TiNb5C6 (space group C2/m), ion: C, by: vacancy, directions: 1 by a learned potential (on structures that it relaxed and DFT didn't) → Em(V_C) along the lowest-barrier path (MLIP) 3.80 eV